With r2SCAN, we obtain for CoNiSi4 (Pmmn) a unit-cell edge length a of 3.762 Å, a unit cell dimension b of 5.336 Å and a c-axis length of 7.549 Å.
With r2SCAN, we obtain for Mg2AgGaSe4 (I-42m) a me* of 0.17 mₑ.
Calculations on KAuCdS2 (010) (P2/c) (d_slab = 21.4 Å) with vdW-DF-C09 yield an EA of 2.84 eV.
Calculations on KNaNb2S6 (Cm) with LDA (remark: doubtful: it includes the strain energy of another functional's geometry) yield an E_f of -1.11 eV/atom.
Calculations on YNiZn3 (010) (P2_1/m) (d_slab = 6.0 Å) with r2SCAN yield an E_vac − EF of 3.66 eV.
With r2SCAN, we obtain for CrTiCN (110) (P4mm) (d_slab = 10.4 Å) (remark: doubtful) a surface energy σ of 1.51 J/m².
Calculations on FrNa2AsS4 (100) (I-42m) (d_slab = 14.4 Å) with r²SCAN+D3(BJ) yield a surface energy σ of 0.36 J/m².
With MACE-MPA-0 (machine-learned potential), we obtain for Au3SnBi3 (R-3) (remark: without LO-TO splitting) a highest Γ-point phonon frequency of 117 cm⁻¹.
Calculations on a substitutional iron impurity at the iridium site in Cu3Au-type TaIr3 (1 of 24 replaced) with vdW-DF-cx yield a near-Fermi-level density of states (DOS, window half-width ≈ 0.4 eV) of 0.489 states/eV per atom.
Calculations on ScNb2B6 (P6/mmm) with r2SCAN yield an E_f of -0.90 eV/atom.
Calculations on SrCaNi4Sn2 (P-6m2) with HSE06 yield a near-Fermi-level density of states (DOS, window half-width ≈ 0.4 eV) of 0.467 states/eV per atom.
Calculations on Y9Zn2Ga (Cmmm) with r2SCAN yield a transverse wave speed cT in a polycrystalline solid of 2.393 km s⁻¹ and a Debye characteristic temperature from elastic data of 259.4 K.
Calculations on Br substituting for S in Hf2SSe3 (P2/m) (1 in 4) with r²SCAN+D3(BJ)-ATM yield a substitutional energy of 0.45 eV.
Calculations on ZrAuIn (F-43m) with PBEsol yield an E_f of -0.53 eV/atom.
With HSE06+D3(BJ), we obtain for Nb2Sn3S10 (C2/m) a theoretical Eg of 0.45 eV.
With r2SCAN, we obtain for a neutral U vacancy in CsUAgSe3 (Cmcm) (36-atom cell) a near-Fermi-level density of states (DOS, window half-width ≈ 0.4 eV) of 0.223 states/eV per atom, a spin polarisation near the Fermi level of 71.72 %, a net spin magnetic moment per cell of 6 μ_B and a largest atomic spin magnetic moment of 1.836 μ_B.